hybrid DFT (HSE06) run on rhombohedral RbNaLiAsCl6 (No. 146) finished: E_form = -1.44 eV/atom
DFT (r2SCAN) run on (100) tetragonal Zr3Se2 surface (No. 139), 7.3 Å thick film finished: vacuum work function = 3.62 eV
hybrid DFT (HSE06) run on (10-11) rhombohedral Fe3AlGe surface (No. 166), 16.8 Å thick film finished: calculated Eg = 0.00 eV
DFT-PBEsol run on tetragonal FeCoPt2 (No. 139), neutral Fe monovacancy, calculated in a cell of 32 atoms finished: DOS within ~0.4 eV of EF = 0.956 states/eV per atom, spin polarization near the Fermi level = -37.00 %, total spin moment per cell = 40.99 μB, max. atomic spin moment ms = 3.024 μB
HISS run on (010) monoclinic Mg2CdO3 surface (No. 9), 5.0 Å thick film finished: IP = 6.72 eV
DFT-PBEsol run on (110) cubic ScTiCo2 surface (No. 225), 8.5 Å thick film finished: DOS within ~0.2 eV of EF = 0.736 states/eV per atom, max. atomic spin moment ms = 0.000 μB
hybrid DFT (HSE06) run on trigonal YSc3In2N6 (No. 164) finished: calculated maximum bandgap in the neighbourhood of the Fermi energy = 1.968 eV, calculated energy gap between occupied and unoccupied states = 1.968 eV
hybrid DFT (HSE06) run on A15 Nb3In, W-for-In substitution, substituted fraction x = 1/8 finished: DOS within ~0.4 eV of EF = 0.910 states/eV per atom
DFT (r2SCAN) run on (0001) rhombohedral Ni3Au2In2 surface (No. 166), 6.7 Å thick film finished: average nearest-neighbor distance = 2.530 Å, vertical distance between the film's topmost and bottommost nuclei = 5.059 Å, closest atom–atom distance = 2.529 Å
BLYP run on monoclinic V2WMoSi8 (No. 10), Nb-for-vanadium substitution (site 2 of 2), substituted fraction x = 1/4 finished: DOS within ~0.4 eV of EF = 0.316 states/eV per atom
HSE06+D3 run on orthorhombic InSbSe3 (No. 36), freestanding sheet, 1-layer slab finished: average nearest-neighbor distance = 2.707 Å, vertical height h between the lowest and highest atoms = 6.895 Å, cell length a = 3.918 Å, lattice parameter b = 6.867 Å
DFT (r2SCAN) run on (100) tetragonal Ta4Mn surface (No. 87), 10.8 Å thick film finished: calculated Eg = 0.00 eV
DFT (r2SCAN) run on tetragonal TaMo3 (No. 123) finished: cell length a = 3.179 Å, lattice parameter c = 12.78 Å
hybrid DFT (HSE06) run on MgAl2GeN4 (I-42m), (100) surface, 4.5 Å film finished: IP = 6.26 eV
vdW-DF3-opt1 run on tetragonal TaRuPt2 (No. 123), Mo-for-Ta substitution, substituted fraction x = 1/8 finished: DOS within ~0.4 eV of EF = 0.594 states/eV per atom
DFT (r2SCAN) run on orthorhombic Ta2Si (No. 62), Ru-for-Ta substitution (10-fold site), substituted fraction x = 1/16 finished: substitutional energy = 0.58 eV
SOGGA run on (0001) rhombohedral Ce3Rh2 surface (No. 148), 10.6 Å thick film finished: vacuum work function = 3.30 eV
r2SCAN+SOC run on monoclinic Sc3GaAl2N6 (No. 6), neutral N monovacancy (site 6 of 6), 24-atom simulation cell, with respect to the elemental phases finished: formation energy E_f = 3.91 eV
hybrid DFT (HSE06) run on CaMg5Sn6 (C2/m), (010) surface, 7.2 Å film (remark: doubtful: it includes the strain energy of another functional's geometry) finished: E_surf = 0.57 J/m^2
MACE-MPA-0 (machine-learned potential) run on monoclinic Al3PAs2 (No. 5) finished: lowest ω_opt(Γ) (< 0 if imaginary) = 105.0 cm⁻¹
DFT (r2SCAN) run on (001) monoclinic VP4 surface (No. 12), 4.9 Å thick film finished: average nearest-neighbor distance = 2.112 Å, vertical distance between the film's topmost and bottommost nuclei = 3.505 Å, closest atom–atom distance = 2.059 Å
DFT-PBEsol run on Y4ScSb5 (I4/m) finished: lowest ω_opt(Γ) (< 0 if imaginary) = 65.29 cm⁻¹
DFT (LDA) run on BeO2 (Pa-3) (remark: doubtful: it includes the strain energy of another functional's geometry) finished: E_form = -1.80 eV/atom
HSEsol run on tetragonal Ru7CuAl6 (No. 123) finished: DOS within ~0.4 eV of EF = 0.669 states/eV per atom
DFT-PBEsol run on (10-10) hexagonal MgLaAg2 surface (No. 194), 8.3 Å thick film finished: calculated Eg = 0.00 eV
hybrid DFT (HSE06) run on triclinic Ba2LaRuO6 (No. 2), Rb-for-Ba substitution, substituted fraction x = 1/6 (remark: not the ground state) finished: calculated maximum bandgap in the neighbourhood of the Fermi energy = 0.650 eV, calculated energy gap between occupied and unoccupied states = 0.482 eV, total spin moment per cell = 8 μB
hybrid DFT (HSE06) run on (101) tetragonal MgZrN2 surface (No. 141), 12.0 Å thick film finished: E_vac − E_CBM = 2.58 eV
hybrid DFT (HSE06) run on (100) tetragonal SrMg2PtIn surface (No. 107), 6.6 Å thick film finished: calculated Eg = 0.00 eV
DFT-PBEsol run on (100) tetragonal Nb2S surface (No. 129), 8.3 Å thick film finished: vacuum work function = 4.17 eV
DFT-PBEsol run on Y4SnC2Bi (P-6m2) finished: lowest ω_opt(Γ) (< 0 if imaginary) = 43.81 cm⁻¹
DFT (LDA) run on trigonal InAl3N3P (No. 156) finished: DOS within ~0.4 eV of EF = 0.070 states/eV per atom
DFT (r2SCAN) run on monoclinic Li6Ac2AsP3 (No. 8) (remark: doubtful) finished: electron effective mass = 0.35 m0